| Compound | Space group | Theory | Remark | Average electron effective mass [m0] |
|---|---|---|---|---|
| NaCd2AlSe3S | Cm, No. 8 | GGA-PBEsol | - | 0.15 |
| ZnCd3At8 | P-3m1, No. 164 | r²SCAN+D3(BJ) | - | 0.14 |
| BaHfF6 | R-3m, No. 166 | GGA-PBEsol | - | 0.80 |
| Mg2Zn3S2SeTe2 | Cm | GGA-PBEsol | - | 0.15 |
| CuScGeS4 | I-4, No. 82 | TASK | - | 1.17 |
| RbCuS | P63/mmc | r2SCAN meta-GGA | - | 0.19 |
| LaAlPAs | R3m, No. 160 | r2SCAN meta-GGA | doubtful | 0.95 |
| K2AlH5 | P4/mmm | r2SCAN meta-GGA | - | 0.50 |